Computed values

crystal & space group & system & method & remark & result \\
\hline
Mg2OSe & Pmmn & interstitial Se & r2SCAN with HSE06 band edges & - & number of unpaired electrons in the +2 charge state 0.00; number of unpaired electrons in the +1 charge state 1; number of unpaired electrons in the 0 charge state 0.00; number of unpaired electrons in the -2 charge state 0.00 \\
ZrPO$_4$F & C2/c & Ta dopant on a Zr site & r2SCAN with HSE06 band edges & - & number of unpaired electrons in the +1 charge state 0.00; number of unpaired electrons in the 0 charge state 1; number of unpaired electrons in the -1 charge state 2 \\
AlGaSr$_2$Se$_5$ & Cmc2$_1$ & Fe dopant on a Ga site & r2SCAN+rVV10 with HSE06 band edges & - & number of unpaired electrons in the 0 charge state 5; number of unpaired electrons in the -1 charge state 4 \\
RhSr$_2$SbO$_6$ & P2$_1$/c & Rh-on-Sb antisite & r2SCAN with HSE06 band edges & further charges may be stable & number of unpaired electrons in the 0 charge state 2; number of unpaired electrons in the -1 charge state 1; number of unpaired electrons in the -2 charge state 0.00 \\
cubic Na$_2$S & - & H interstitial & r2SCAN with HSE06 band edges & - & number of unpaired electrons in the +1 charge state 0.00; number of unpaired electrons in the 0 charge state 1; number of unpaired electrons in the -1 charge state 0.00 \\
ThSrRb$_2$S$_4$ & P2/m & F dopant on a S site, site 2m at 0.26 0 0.7 & r2SCAN+rVV10 with HSE06 band edges & further charges may be stable & number of unpaired electrons in the +1 charge state 0.00; number of unpaired electrons in the 0 charge state 1 \\
Zr$_3$Y$_4$O$_{12}$ & P$\bar{1}$ & F dopant on an O site, site 2i at 0.31 0.07 0.94 & r2SCAN with HSE06 band edges & - & number of unpaired electrons in the +1 charge state 0.00; number of unpaired electrons in the 0 charge state 1; number of unpaired electrons in the -1 charge state 0.00 \\
Sr$_2$TeF$_2$ & I4/mmm & Eu dopant on a Sr site & r2SCAN with HSE06 band edges & - & number of unpaired electrons in the +1 charge state 6; number of unpaired electrons in the 0 charge state 7 \\
hexagonal ZnSe & - & Cu dopant on a Zn site & r2SCAN with HSE06 band edges & further charges may be stable & number of unpaired electrons in the 0 charge state 1; number of unpaired electrons in the -1 charge state 0.00 \\
AgMoO$_6$P & P2$_1$/c & F dopant on an O site, site 4e at 0.04 0.16 0.76 & r2SCAN with HSE06 band edges & - & number of unpaired electrons in the +1 charge state 0.00; number of unpaired electrons in the 0 charge state 1 \\
C14H8Cu2N6O & C2/c & N vacancy, site 8f at 0.13 0.18 0.13 & r2SCAN+rVV10 with HSE06 band edges & - & number of unpaired electrons in the 0 charge state 1; number of unpaired electrons in the -1 charge state 0.00 \\
ordered Mg$_{0.8}$Hg$_{0.2}$S & R3m & S-on-Hg antisite & r2SCAN with HSE06 band edges & further charges may be stable & number of unpaired electrons in the +2 charge state 0.00; number of unpaired electrons in the +1 charge state 1; number of unpaired electrons in the 0 charge state 0.00; number of unpaired electrons in the -2 charge state 0.00 \\
CuGeAsS & R3m & Cr dopant on a Cu site & r2SCAN with HSE06 band edges & further charges may be stable & number of unpaired electrons in the +1 charge state 4 \\
Ba$_3$Nb$_2$O$_{18}$P$_4$ & P$\bar{1}$ & Ti dopant on a Nb site & r2SCAN with HSE06 band edges & - & number of unpaired electrons in the +1 charge state 0.00; number of unpaired electrons in the 0 charge state 1; number of unpaired electrons in the -1 charge state 0.00 \\
CuAlTeSe & Cc & Al vacancy & r2SCAN with HSE06 band edges & further charges may be stable & number of unpaired electrons in the -1 charge state 0.00; number of unpaired electrons in the -2 charge state 1; number of unpaired electrons in the -3 charge state 0.00 \\
luzonite Ga$_{0.75}$Al$_{0.25}$As & - & Al vacancy defect & r2SCAN with HSE06 band edges & - & number of unpaired electrons in the +3 charge state 0.00; number of unpaired electrons in the +1 charge state 0.00; number of unpaired electrons in the -1 charge state 2; number of unpaired electrons in the -2 charge state 1; number of unpaired electrons in the -3 charge state 0.00 \\
Sr2P2S6 & P21/c & Se on S's site, site 4e at 0.28 0.69 0.96 & r2SCAN with HSE06 band edges & further charges may be stable & number of unpaired electrons in the +2 charge state 0.00; number of unpaired electrons in the +1 charge state 1; number of unpaired electrons in the 0 charge state 0.00 \\
PdZnLa$_2$O$_6$ & P2$_1$/c & H interstitial & r2SCAN with HSE06 band edges & - & number of unpaired electrons in the +1 charge state 0.00; number of unpaired electrons in the 0 charge state 1; number of unpaired electrons in the -1 charge state 0.00 \\
tetragonal SiS2 & I-42d & S on Si's site & r2SCAN with HSE06 band edges & - & number of unpaired electrons in the +2 charge state 0.00; number of unpaired electrons in the +1 charge state 1; number of unpaired electrons in the 0 charge state 0.00; number of unpaired electrons in the -1 charge state 1; number of unpaired electrons in the -2 charge state 0.00; number of unpaired electrons in the -4 charge state 0.00 \\
Mg$_2$AsN$_3$ & Cmc2$_1$ & Al dopant on a Mg site & r2SCAN with HSE06 band edges & - & number of unpaired electrons in the +1 charge state 0.00; number of unpaired electrons in the 0 charge state 1; number of unpaired electrons in the -1 charge state 0.00 \\
Aurivillius-phase W$_2$Bi$_2$O$_9$ & Pbcn & N dopant on an O site, site 8d at 0.09 0.47 0.99 & r2SCAN with HSE06 band edges & - & number of unpaired electrons in the +3 charge state 0.00; number of unpaired electrons in the +2 charge state 1; number of unpaired electrons in the +1 charge state 0.00; number of unpaired electrons in the -1 charge state 0.00 \\
ordered Mg$_{0.2}$Cd$_{0.8}$S & I$\bar{4}$ & native Cd interstitial & r2SCAN+rVV10 with HSE06 band edges & - & number of unpaired electrons in the +2 charge state 0.00; number of unpaired electrons in the +1 charge state 1; number of unpaired electrons in the 0 charge state 0.00 \\
ScVO4 & Cmcm & N on O's site, site 8g at 0.24 0.98 0.25 & r2SCAN with HSE06 band edges & - & number of unpaired electrons in the +1 charge state 2; number of unpaired electrons in the 0 charge state 1; number of unpaired electrons in the -1 charge state 0.00 \\
2H-WSe2 & P63/mmc & Br on Se's site & r2SCAN+rVV10 with HSE06 band edges & - & number of unpaired electrons in the +1 charge state 0.00; number of unpaired electrons in the 0 charge state 1 \\